Calculated properties

| Formula | Symmetry | Theory | Elastic constant C33 [GPa] | Elastic constant C44 [GPa] | Poisson's ratio (Hill average) | Longitudinal speed of sound in a polycrystal [km/s] | Transverse speed of sound in a polycrystal [km/s] | Elastic Debye temperature [K] |
|---|---|---|---|---|---|---|---|---|
| CaLa2InS | P4/mmm, no. 123 | WC | 106.0 | 19.01 | 0.265 | 4.267 | 2.414 | 253.7 |